Crystal	System	Method	Remark	Result
hydroxylated monoclinic HfO2(-111), with 2.3 terminal OH and 2.3 bridging OH per nm²	surface Hf atom (bonded to 6 O, and to O of the adsorbate; 1.7 Å below the adsorbate-free surface's top heavy atom) beside adsorbed atomic O, coverage 0.76 per nm²	PBEsol ΔSCF on r2SCAN+rVV10 geometries	its lab check passed, but had no case like this; less sure for a transition metal in a compound	core-level Hf 4f7/2 binding-energy shift (relative to the substrate's own line) 0.05 eV
α-cristobalite SiO2(101) surface with 4.9 single silanol groups per nm²	Hf atom (in C3H7Cl2HfO; bonded to O and 2 Cl, and to 2 O of the surface) of the adsorbed product of the step O-HfCl3* + iPrOH → O-HfCl2(OiPr)* + HCl (earlier: HfCl4 binds at O-H and loses Cl as HCl), coverage 0.61 per nm²	HSE06 ΔSCF on r2SCAN+rVV10 geometries	not checked against measurements; the product may have lower forms; less sure for a transition metal in a compound	core-level Hf 4f7/2 binding-energy shift (relative to Hf bonded to 4 Cl in gaseous HfCl4) -1.56 eV